Compound	Space group	Functional	Result
Sr2AgAuBi2	P-6m2	r2SCAN+rVV10	intensity reflection coefficient at 450 nm 55 %; intensity reflection coefficient at 550 nm 56 %; intensity reflection coefficient at 633 nm 53 %; intensity reflection coefficient at 650 nm 51 %
NaLaScNbO6	C2/m	r²SCAN	average volume per atom 12.8 Å³/atom
KCuC2	P42/mmc	r²SCAN	shear modulus of elasticity 15.9 GPa; elastic modulus (E) 41.0 GPa; ν 0.29; calculated density 2.34 g/cc; bulk modulus of elasticity 15.9 GPa; universal anisotropy index A^U 31
W$_3$MnIr$_4$	I4/mmm	r²SCAN	electronic density of states at the Fermi level N(E$_F$) 0.49 per eV per atom
Y$_3$Sc$_4$S$_8$	C2/m	r²SCAN	n(Y 4d) per atom summed over filled states 2.1; n(Sc 3d) per atom summed over filled states 1.8; n(S 3p) per atom summed over filled states 4.7; occupied S 3p band center relative to the Fermi level -5.08 eV
BiMgRh$_2$O$_6$	R3	HSE	theoretical minimum direct energy gap 1.09 eV
Y$_5$SeS$_5$	C2/m	r²SCAN	average volume per atom 23.5 Å³/atom
Zr$_2$Ni$_4$ZnAl	P$\bar{3}$m1	r²SCAN	unscreened Drude ħω_p 4.46 eV; lowest unscreened intraband plasma energy over electric-field directions 4.18 eV; position of the lowest plasmon resonance 14.72 eV; solar absorptance of an opaque sample 44 %; visible transmittance T$_{vis}$ at a film thickness of 10 nm 29 %; width of the hyperbolic region 0.00 eV
ZrTa$_5$Ru$_6$	P2/m	r²SCAN	N(E$_F$) with SOC 0.62 per eV per atom; cohesive energy E$_c$ including the spin-orbit interaction 7.07 eV per atom
BiGeF$_5$	P1	r²SCAN	bulk/shear modulus ratio 1.19; longitudinal sound velocity 2.27 km/s; transverse elastic wave velocity v$_t$ 1.43 km/s; average speed of sound 1.57 km/s; Debye temperature 185 K; amorphous limit of the lattice thermal conductivity 0.45 W/m-K
MgSiF$_6$	Fm$\bar{3}$m	r²SCAN	nearest-neighbour bond length d(Si–F) 1.69 Å; nearest-neighbour bond length d(Mg–F) 1.97 Å
LaPtAgAl2	P4/nmm	r²SCAN	Bader partial charge averaged over La sites 1.58 e; Bader partial charge averaged over Pt sites -3.26 e; Bader partial charge averaged over Ag sites -1.18 e; Bader partial charge averaged over Al sites 1.43 e